r2SCAN+U gives monoclinic Ti₃Mn₅Ge₂O₂₀ (#10) a cell volume per atom of 10 Å3/atom. r²SCAN predicts that Mg5Mo4Re2O24 (P-1) (remark: without LO-TO splitting) has a highest Γ-point phonon frequency of 1047 cm^-1. r2SCAN+U gives tetragonal VBO₄ (#82) a cell volume per atom of 14 Å3/atom. r2SCAN+rVV10 gives triclinic RuAsSe (#2) a bulk modulus B of 152 GPa.